ordered Hf₀.₂₅Ti₀.₇₅O₂ (C2/m, monoclinic), (001)-plane biaxial strain: +3.6% by DFT (PBEsol) → atomic volume 11.1 A^3/atom